Simulation summary

[r2SCAN+rVV10] Mo(NMe2)4 adsorbed on bare Ru(0001), coverage 0.99 per nm², intact: shortest bond from adsorbate Mo to surface Ru = 2.57 Å, shortest bond from adsorbate N to surface Ru = 2.13 Å, shortest bond from adsorbate H to surface Ru = 2.03 Å, maximum change in Mo–N bond length upon adsorption = 0.192 Å, maximum change in C–H bond length upon adsorption = 0.037 Å, maximum change in C–N bond length upon adsorption = 0.016 Å